Simulation summary

| crystal | space group | system | method | result | experimental value |
|---|---|---|---|---|---|
| chalcopyrite copper gallium telluride | - | under uniaxial strain of +2% in the [100] direction | optB88-vdW+U | theoretical lowest direct bandgap 0.520 eV | unstrained CuGaTe2 (chalcopyrite, I-42d): band gap = 1.24 eV |
| Bi3O4Br | P4/mmm, no. 123 | - | CAM-B3LYP | theoretical lowest direct bandgap 5.419 eV | - |
| La3BiSe3 | C2/m, no. 12 | - | AM05 | theoretical lowest direct bandgap 0.940 eV | - |
| Ga3Al2P4Sb | R3m, no. 160 | - | HSE | theoretical lowest direct bandgap 0.733 eV; hole effective mass (harmonic mean over directions) 0.221 m_0 | - |
| Ga3TeSe2 | Cm, no. 8 | +1% biaxial strain in (001), no Poisson relaxation | HSE06+D3(BJ) | theoretical lowest direct bandgap 1.423 eV; energy difference ΔE with respect to the unstrained lattice 1.324 meV/atom; average in-plane stress (tensile positive) 0.800 GPa | - |
| MgSnSe2 | R-3m | - | evGW@r²SCAN | theoretical lowest direct bandgap 0.939 eV | - |
| Pb4S2SeTe | P4mm | - | HSE | theoretical lowest direct bandgap 0.925 eV | - |
| ScGa2AlN4 | P2/m, no. 10 | - | TASK | theoretical lowest direct bandgap 3.275 eV | - |
| Na2ScSbSe4 | P2/m, no. 10 | - | DD-r²SCANH | theoretical lowest direct bandgap 2.103 eV | - |
| Al3NPAs | Imm2, no. 44 | at 5 GPa | r²SCAN0 | theoretical lowest direct bandgap 2.248 eV | - |
| MgTiIrAl | F-43m, no. 216 | - | r²SCAN0 | theoretical lowest direct bandgap 2.702 eV | - |
| KRbTl2O2 | Cm, no. 8 | (010) in-plane biaxial strain of -2.4% | HSE | theoretical lowest direct bandgap 2.597 eV | - |